Simulation summary

According to ωB97M-V//r2SCAN+rVV10, 1-hexyne adsorbed on amorphous SiO2 with 4.1 OH per nm² (1.45 nm² cell) (remark: not checked against measurements; one patch of a glass that a learned potential made; the slab has a lower form) has an E_ads of the molecule (negative = bound) of -0.97 eV.